First-principles data

crystal	case	theory	Wiberg bond index (WBI) for the new Zn-F bond
second intermediate in the aqueous cleavage of the Zn-O bond of Zn(OH)(H2O)2-OSn(OH)3 (a cluster model of an oxide of In, Ga, Zn or Sn, such as IGZO or ITO) by HF with H3O⁺	3 further explicit waters, etchant at 1 mol/L, its parts already together, a path on which the metal first binds the new group; at this point: with the bond whole and a new group other than water on the metal	ωB97M-V/SMD//B3LYP-D4	0.14